La₂PtZn in Amm2 | GGA-PBEsol | formation energy from the elements -0.67 eV atom⁻¹
GaAl₂P₂As in I4̄m2 | PET-OMAD-S (machine-learned potential) | G_Hill 40.43 GPa | isotropic Young's modulus in the Voigt–Reuss–Hill (VRH) scheme 103.0 GPa | single-crystal elastic constant C11 139.6 GPa | single-crystal elastic constant C12 31.41 GPa | single-crystal elastic constant C13 57.78 GPa | single-crystal elastic constant C33 112.2 GPa
CsInSe in C2/m | GGA-PBEsol | directionally averaged hole effective mass (harmonic mean) 0.937 m0
rocksalt lead selenide, strained +4.5% in shear between [110] and [001] | DFT-LDA | ΔE vs. the undeformed cell 2.611 meV per atom | stress in shear 0.732 GPa
InGa₃AlSb₅ in R3m | PET-OMat-S (machine-learned potential) | bulk modulus K 41 GPa
Y₃Co₂Ga in P4/mmm, ε_biax = -2.25% in the (001) plane, all other strains zero | DFT-LDA | electronic DOS in a window of about ±0.2 eV centered on the Fermi energy 0.668 states/eV per atom | spin polarisation in the vicinity of the Fermi level 2.84 % | largest local spin magnetic moment μ_spin 0.480 μB
AgCuCdSnS₄ in I4̄ | GGA-PBEsol | single-crystal elastic constant C44 28.55 GPa | Γ-point frequency of the computational cell's topmost phonon branch 315.7 cm⁻¹ | Poisson's ratio (Hill) 0.364 | polycrystalline longitudinal sound velocity 4.376 km/s | transverse sound velocity v_t of the polycrystalline aggregate 2.022 km/s | θ_D from the mean sound velocity 241.5 K
ordered Co₂Si₀.₅Ge₀.₅ in Imma, constrained to the Pd₄SiGe lattice | GGA-PBEsol | magnetic moment 0.70 Bohr magnetons per atom
Nb₂Co₂GaSb in I4̄2d | vdW-DF2 | calculated band-gap energy 0.65 eV
Al₄Se₄BrClI₂ in P1 | PBEsol+D3(BJ) (remark: doubtful: it includes the strain energy of another functional's geometry) | formation energy from the elements -0.96 eV atom⁻¹
CaScCu₂Si₂ in P3̄m1 | LAK | electronic DOS in a window of about ±0.2 eV centered on the Fermi energy 0.407 states/eV per atom
Pb₂CdS₃ in Immm, +3% biaxial strain parallel to (001) | r²SCAN (remark: without LO-TO splitting) | highest phonon wavenumber at q = 0 (without LO–TO splitting) 230 cm⁻¹
HfVC in Pmn2₁ | BEEF-vdW | volume 13.6 A^3/atom
SrBr₃ in P1̄ | HSE | calculated band-gap energy 2.67 eV
SrPdF₆ in Fm3̄m | HSE (remark: doubtful) | directionally averaged hole effective mass (harmonic mean) 5.591 m0
AlCo2Ga in Fm-3m | TPSS | electronic DOS in a window of about ±0.2 eV centered on the Fermi energy 0.558 states/eV per atom | average v_F 2.746 10⁵ m/s